Computed values

When the reaction InCH3(g) + NH2* → NH(InH(CH3))* (insertion in a surface bond) at a surface Al atom on otherwise H-terminated AlN(0001) (θ_H = 0.75 ML, neighbouring Al site occupied by H, cell area 1.00 nm²) is calculated with rev-vdW-DF2//r2SCAN+rVV10 (remark: not checked against measurements; the surface rearranged as it relaxed), the reactant adsorption energy (negative if bound) is -2.22 eV and the energy change on going from the separated reactants to the product is -1.10 eV.
We ran HSE06-D3(BJ)//r2SCAN+rVV10 on the ligand transfer F* + SiBr4 → Br* + SiFBr3, which hands Br to a top Al atom (originally bonded to 2 O and 2 F) on fluorinated α-phase Al2O3(0001) with 10.2 F per square nanometre (1.37 nm² surface cell) (remark: not checked against measurements; the starting site has a lower form) and found that its reactant adsorption energy before reaction (negative means binding) is -0.50 eV, its energy of the separated products relative to the separated reactants is -0.38 eV, its reaction energy from the separated reactants to the adsorbed products, before desorption is -0.99 eV and its reaction energy of the product desorption step is 0.61 eV.
When Sr on Hf's site next to interstitial Li in monoclinic HfO2 (P21/c) (net spin 1 μB at charge +2 and 0 μB at charge +1) is calculated with HSE06 + one-dimensional multiphonon theory (remark: the carrier changes its orbital on the way; the host also self-traps holes; from an extrapolated curve; such values missed their lab check badly, and real capture can be far faster), the direct multiphonon hole capture cross-section at 300 K, charge state +1 is 1.1e-19 cm², the direct multiphonon hole capture cross-section at 150 K, charge state +1 is 6.2e-22 cm², the direct multiphonon hole capture cross-section at 450 K, charge state +1 is 1.2e-18 cm², the Cp (300 K, direct multiphonon capture, defect charge q = +1 before capture) is 7.4e-13 cm³/s and the thermal activation energy of σp near 300 K, hole capture by the defect in charge state +1 is 0.17 eV.
When NF3 adsorbed on Ge(100)-(2×1) with one OH and one H per dimer, all OH on the same side of the row (coverage 0.78 per nm², reacted: split into NF2 (on Ge) and F (on Ge), 1 F-N bond opened) is calculated with RPBE-D3//r2SCAN+rVV10 (remark: not checked against measurements; other products may be lower), the adsorption energy with surface reaction, referenced to the gas-phase molecule (exothermic negative) is -1.93 eV.